ordered V3Sb0.5P0.5 in F4132, #210
functional: r2SCAN meta-GGA
formation enthalpy: -0.48 eV per atom

CaCo3Cu5 in P3m1, #156
functional: r2SCAN meta-GGA
formation enthalpy: -0.04 eV per atom

La2MgIn in Pm-3m, #221
functional: r2SCAN meta-GGA
formation enthalpy: -0.39 eV per atom

Rb5ZnGeBr3 in P21/m
functional: r2SCAN meta-GGA
formation enthalpy: -1.23 eV per atom

TiSn3O5 in P21/m, #11
functional: r2SCAN+rVV10
formation enthalpy: -2.05 eV per atom

Ga2B in P1, #1
functional: r2SCAN meta-GGA
formation enthalpy: 0.07 eV per atom

Hg2MnF6 in P-1, #2
functional: r2SCAN+U+rVV10
formation enthalpy: -2.03 eV per atom

Nb4Fe2Ge in Cmmm
functional: r2SCAN meta-GGA
formation enthalpy: -0.20 eV per atom

sodium tetratungstate in P-1, #2
functional: r2SCAN meta-GGA
formation enthalpy: -2.27 eV per atom

Ag2PtZrO5 in Pnma
functional: r2SCAN meta-GGA
formation enthalpy: -1.44 eV per atom

Fe2Al3Si in Fd-3m, #227
functional: r2SCAN meta-GGA
formation enthalpy: -0.26 eV per atom

bismuth selenide in C2/m, #12
functional: r2SCAN+rVV10
formation enthalpy: -0.38 eV per atom
expt.: Bi2Se3 (R-3m): formation enthalpy -139.95 kJ/mol